formula & theory & electron barrier from the first layer into the second [eV] & hole barrier from the first layer into the second [eV] & computed first layer's gap [eV] & computed second layer's gap [eV] \\
\hline
MgS$_{0.625}$Se$_{0.125}$Te$_{0.25}$–Cd$_{0.9375}$Zn$_{0.0625}$S heterointerface, pseudomorphic on InP(001) & HSE06 + SOC & -1.33 & 0.370 & 3.07 & 2.10 \\